First-principles data

β-Ga₂O₃ in No. 12, vacancy–germanium defect pair (v_Ga–Ge_Ga), in its lowest form at each charge | DFT-HSE06 (remark: the supercell may bias an open shell's anisotropy; not checked against measurements) | algebraically smallest eigenvalue of Pij, the elastic dipole tensor, in the 0 charge state (positive if the crystal expands): -18.5 eV | P2 (q = 0), elastic dipole tensor eigenvalue with P1 ≤ P2 ≤ P3 (positive for expansion): -6.0 eV | P1 in the 0 charge state (elastic dipole principal values ordered P1 ≥ P2 ≥ P3, positive for dilatation of the crystal): 3.2 eV
ferroelectric orthorhombic HfO₂, interstitial nitrogen atom (Nᵢ), in the lowest form on its migration path | DFT-PBEsol (remark: depends on the cell's size; a rival form or path lies close; not checked against measurements) | lowest principal value of the defect elastic dipole, q = -3, Fermi energy at the valence-band maximum (expansion positive): 4.7 eV | intermediate principal value of the force dipole tensor (elastic dipole, positive for dilation of the crystal) in the -3 charge state, EF at the valence band top: 14.1 eV | P_max(q = -3, EF = E_VBM), largest eigenvalue of the elastic dipole tensor (positive = expansion): 25.7 eV
InGaZnO₄ in No. 10, sulfur on the oxygen site (S_O), with its cations ordered, in its lowest form at each charge | DFT-HSE06 (remark: not checked against measurements) | algebraically smallest eigenvalue of Pij, the elastic dipole tensor, in the 0 charge state (positive if the crystal expands): 12.0 eV | P2 (q = 0), elastic dipole tensor eigenvalue with P1 ≤ P2 ≤ P3 (positive for expansion): 12.5 eV | P1 in the 0 charge state (elastic dipole principal values ordered P1 ≥ P2 ≥ P3, positive for dilatation of the crystal): 18.3 eV
4H-SiC in P63mc, Ir on Si's site, in its lowest form at each charge | DFT-r2SCAN (remark: not checked against measurements) | algebraically smallest eigenvalue of Pij, the elastic dipole tensor, in the 0 charge state (positive if the crystal expands): 6.3 eV | P2 (q = 0), elastic dipole tensor eigenvalue with P1 ≤ P2 ≤ P3 (positive for expansion): 6.3 eV | P1 in the 0 charge state (elastic dipole principal values ordered P1 ≥ P2 ≥ P3, positive for dilatation of the crystal): 13.3 eV
c-BN, missing nitrogen atom (v_N), in its lowest form at each charge | DFT-HSE06 (remark: not checked against measurements) | algebraically smallest eigenvalue of Pij, the elastic dipole tensor, in the 0 charge state (positive if the crystal expands): -8.7 eV | P2 (q = 0), elastic dipole tensor eigenvalue with P1 ≤ P2 ≤ P3 (positive for expansion): -8.7 eV | P1 in the 0 charge state (elastic dipole principal values ordered P1 ≥ P2 ≥ P3, positive for dilatation of the crystal): 7.6 eV
HfZrO₄ in No. 7, tungsten–fluorine defect pair (W_Hf–F_O), an ordered alloy, in its lowest form at each charge | DFT-r2SCAN (remark: the supercell may bias an open shell's anisotropy; not checked against measurements) | algebraically smallest eigenvalue of Pij, the elastic dipole tensor, in the 0 charge state (positive if the crystal expands): 2.5 eV | P2 (q = 0), elastic dipole tensor eigenvalue with P1 ≤ P2 ≤ P3 (positive for expansion): 4.4 eV | P1 in the 0 charge state (elastic dipole principal values ordered P1 ≥ P2 ≥ P3, positive for dilatation of the crystal): 6.4 eV
diamond cubic Si in Fd-3m, N on Si's site, in its lowest form at each charge | DFT-r2SCAN | lowest principal value of the defect elastic dipole, q = -1, Fermi energy at the valence-band maximum (expansion positive): -19.8 eV | intermediate principal value of the force dipole tensor (elastic dipole, positive for dilation of the crystal) in the -1 charge state, EF at the valence band top: -19.8 eV | P_max(q = -1, EF = E_VBM), largest eigenvalue of the elastic dipole tensor (positive = expansion): 0.9 eV
α-quartz SiO₂ in No. 154, interstitial hydrogen atom (Hᵢ), in the lowest form on its migration path | DFT-HSE06 (remark: a rival form or path lies close; not checked against measurements) | lowest principal value of the defect elastic dipole, q = -1, Fermi energy at the valence-band maximum (expansion positive): -3.0 eV | intermediate principal value of the force dipole tensor (elastic dipole, positive for dilation of the crystal) in the -1 charge state, EF at the valence band top: 5.8 eV | P_max(q = -1, EF = E_VBM), largest eigenvalue of the elastic dipole tensor (positive = expansion): 8.7 eV
wurtzite GaN in No. 186, nickel on the gallium site (Ni_Ga), in its lowest form at each charge | DFT-r2SCAN (remark: not checked against measurements) | lowest principal value of the defect elastic dipole, q = -1, Fermi energy at the valence-band maximum (expansion positive): -0.3 eV | intermediate principal value of the force dipole tensor (elastic dipole, positive for dilation of the crystal) in the -1 charge state, EF at the valence band top: 1.7 eV | P_max(q = -1, EF = E_VBM), largest eigenvalue of the elastic dipole tensor (positive = expansion): 2.7 eV
A-type La₂O₃, hydrogen–nitrogen defect pair (Hᵢ–N_O), in its lowest form at each charge | DFT-HSE06 (remark: the pair may not be bound; not checked against measurements) | lowest principal value of the defect elastic dipole, q = -2, Fermi energy at the valence-band maximum (expansion positive): 4.2 eV | intermediate principal value of the force dipole tensor (elastic dipole, positive for dilation of the crystal) in the -2 charge state, EF at the valence band top: 8.8 eV | P_max(q = -2, EF = E_VBM), largest eigenvalue of the elastic dipole tensor (positive = expansion): 8.8 eV
α-W, tin-vacancy complex (v_W–Sn_W), in the lowest form on its migration path | DFT-r2SCAN (remark: the same calculation in PBEsol missed its lab check) | algebraically smallest eigenvalue of Pij, the elastic dipole tensor (positive if the crystal expands): -9.7 eV | P2, elastic dipole tensor eigenvalue with P1 ≤ P2 ≤ P3 (positive for expansion): -1.6 eV | P1 (elastic dipole principal values ordered P1 ≥ P2 ≥ P3, positive for dilatation of the crystal): -1.6 eV
ZrSiO4 in I41/amd, La on Zr's site, in its lowest form at each charge | DFT-r2SCAN (remark: not checked against measurements) | lowest principal value of the defect elastic dipole, q = -1, Fermi energy at the valence-band maximum (expansion positive): 24.2 eV | intermediate principal value of the force dipole tensor (elastic dipole, positive for dilation of the crystal) in the -1 charge state, EF at the valence band top: 24.2 eV | P_max(q = -1, EF = E_VBM), largest eigenvalue of the elastic dipole tensor (positive = expansion): 26.1 eV
MnP-type NiSi in No. 62, interstitial oxygen atom (Oᵢ), in the lowest form on its migration path | RPBE (remark: a rival form or path lies close; not checked against measurements) | algebraically smallest eigenvalue of Pij, the elastic dipole tensor (positive if the crystal expands): 11.2 eV | P2, elastic dipole tensor eigenvalue with P1 ≤ P2 ≤ P3 (positive for expansion): 13.8 eV | P1 (elastic dipole principal values ordered P1 ≥ P2 ≥ P3, positive for dilatation of the crystal): 14.0 eV
wurtzite AlN, lithium–carbon defect pair (Li_Al–C_N), in its lowest form at each charge | DFT-HSE06 (remark: the pair may not be bound; not checked against measurements) | lowest principal value of the defect elastic dipole, q = -3, Fermi energy at the valence-band maximum (expansion positive): -10.9 eV | intermediate principal value of the force dipole tensor (elastic dipole, positive for dilation of the crystal) in the -3 charge state, EF at the valence band top: 27.6 eV | P_max(q = -3, EF = E_VBM), largest eigenvalue of the elastic dipole tensor (positive = expansion): 27.6 eV
alpha-Al2O3 in R-3c, F on O's site next to a vacancy of Al, in its lowest form at each charge | DD-r2SCAN (remark: the supercell may bias an open shell's anisotropy; not checked against measurements) | lowest principal value of the defect elastic dipole, q = -1, Fermi energy at the valence-band maximum (expansion positive): 2.6 eV | intermediate principal value of the force dipole tensor (elastic dipole, positive for dilation of the crystal) in the -1 charge state, EF at the valence band top: 7.7 eV | P_max(q = -1, EF = E_VBM), largest eigenvalue of the elastic dipole tensor (positive = expansion): 8.7 eV
β-Si₃N₄, interstitial iridium atom (Irᵢ), in its lowest form at each charge | DFT-r2SCAN (remark: not checked against measurements) | lowest principal value of the defect elastic dipole, q = -1, Fermi energy at the valence-band maximum (expansion positive): -5.8 eV | intermediate principal value of the force dipole tensor (elastic dipole, positive for dilation of the crystal) in the -1 charge state, EF at the valence band top: 13.6 eV | P_max(q = -1, EF = E_VBM), largest eigenvalue of the elastic dipole tensor (positive = expansion): 17.5 eV